Calculated properties

1. tetragonal ZnSrSbF in P4/nmm, neutral interstitial Zn, 32-atom cell, chemical potentials of the pure elements: rMS-RPBEl (remark: doubtful: it includes the strain energy of another functional's geometry) defect formation energy 2.25 eV
2. tetragonal Zn3Au4Fe in P4/mmm: MACE-MPA-0 (machine-learned potential) mean atomic volume 15.9 Å3/atom
3. monoclinic MoZr2SnS8 in C2/m, neutral S vacancy (next to 1 Sn and 2 Zr), 24-atom supercell: DFT (PBEsol) DOS near EF (about ±0.4 eV) 0.368 states/eV per atom
4. La2Ru2Al in Immm, (100) surface, 8.0 Å film: rev-vdW-DF2 (remark: doubtful: it includes the strain energy of another functional's geometry) surface energy per unit area 1.30 J/m2
5. tetragonal CuPdAgTa in P4/nmm: MACE-MPA-0 (machine-learned potential) mean atomic volume 15.7 Å3/atom
6. monoclinic AuAgBaS2 in C2/m: B1WC computed largest Eg near the Fermi energy 1.626 eV, computed E_LUMO − E_HOMO 1.626 eV
7. tetragonal Au2NiFe in P4mm, Ag incorporated on the Ni sublattice, 1 out of 8: HSE06 hybrid DFT DOS near EF (about ±0.4 eV) 0.306 states/eV per atom, electron spin polarization in an energy window around EF -27.07 %, net μ_spin per cell 31.52 μB, max. atomic spin moment ms 3.428 μB
8. HfCoZn in P21/m: r2SCAN meta-GGA DOS near EF (about ±0.4 eV) 0.516 states/eV per atom
9. (100)-oriented tetragonal Pt3Ti surface in I4/mmm, 7.8 Å thick layer: HSE06 hybrid DFT (remark: doubtful: it includes the strain energy of another functional's geometry) surface energy per unit area 2.46 J/m2
10. orthorhombic Ga4CuAu3Sr2 in C222, neutral Au vacancy (4-fold site), 30-atom supercell: r²SCAN+SOC DOS near EF (about ±0.4 eV) 0.424 states/eV per atom
11. (110)-oriented orthorhombic PdRhLa2Ge4 surface in Amm2, 7.7 Å thick layer: MACE-MPA-0 (machine-learned potential) surface energy per unit area 1.02 J/m2
12. (001)-oriented monoclinic Al2Zn2Au5 surface in C2/m, 10.4 Å thick layer: rev-vdW-DF2 vacuum work function 4.82 eV
13. CrMnSe4 in P2/m: optB86b-vdW (remark: doubtful: it includes the strain energy of another functional's geometry) ΔEf -0.46 eV atom⁻¹
14. monoclinic In5AlCo8Mn2 in P2/m: r2SCAN meta-GGA mean atomic volume 13.8 Å3/atom
15. VHfTaC3 in I4mm, (100) surface, 9.4 Å film: mBEEF DOS near EF (about ±0.2 eV) 0.346 states/eV per atom
16. orthorhombic Ga2NiSc in Cmcm: vdW-DF2 (remark: doubtful: it includes the strain energy of another functional's geometry) ΔEf -0.39 eV atom⁻¹